Simulation summary

Zr3GeO8 (I-42m) by DFT-r2SCAN → O 2p orbital occupancy per atom 4.9, mean energy of the filled oxygen 2p states measured from the valence band edge -2.37 eV